1. GaV8LiO16 [P-1]: PBE+U unit-cell edge length a 5.945 Å, b-axis lattice constant 5.991 Å, unit cell dimension c 8.538 Å
2. TiSiC2 [P6_3mc], +3% biaxial strain parallel to (0001): PBEsol unit-cell edge length a 3.264 Å, unit cell dimension c 10.46 Å, mass per unit volume 3.442 g/cm³, nearest-neighbor distance averaged over all atoms 1.946 Å, shortest C nearest-neighbour distance 1.901 Å, largest C–ligand distance in the first coordination shell 2.051 Å
3. B3N2P [Imm2]: PET-OMAD-S (machine-learned potential) E_form -0.63 eV per atom
4. NbTaS2Se2, 2D slab, uniaxial strain ε_xx = +1%, x ∥ shortest lattice vector: PBE work function φ 4.97 eV
5. K3Bi [Fm-3m], at 2 GPa: WC (remark: doubtful) harmonic mean of the directional hole effective masses 0.319 m_e
6. cubic aluminium nitride [F-43m]: LDA Poisson's ratio (Voigt–Reuss–Hill average) 0.255, Vickers hardness (empirical model) 18.69 GPa, longitudinal sound speed in the polycrystalline material 10.66 km/s, transverse sound velocity v_t of the polycrystalline aggregate 6.113 km/s, Θ_D (elastic) 929.9 K; vs experiment: AlN (P63mc): Poisson's ratio = 0.24 (ceramic), longitudinal speed of sound = 10.72 km/s (ceramic, hot pressed, 1% porosity); AlN (hexagonal, P63mc): Vickers hardness = 1225 kgf/mm²; AlN (wurtzite, P63mc): transverse speed of sound = 6333 m/s, Debye temperature = 950 K (0 K, calorimetric)
7. AsTe [Fm-3m]: PBE average volume per atom 26.2 Å^3/atom
8. O3-type sodium cobalt oxide, at 5 gigapascals: PBE dilatation ΔV/V -3.331 %